With r2SCAN+rVV10, we obtain for a surface Ga atom (bonded to 3 As, and to C of the adsorbate; 0.1 Å below the adsorbate-free surface's top heavy atom) beside reacted GaEt3 (split into C4H10Ga (on As) and C2H5 (on Ga)) on bare GaAs(110) (coverage 0.74 per nm²) (remark: other products may be lower) a shortest bond length Ga-As of 2.49 Å, a longest bond length Ga-As of 2.58 Å and a bond length Ga-C (to the adsorbate) of 1.98 Å.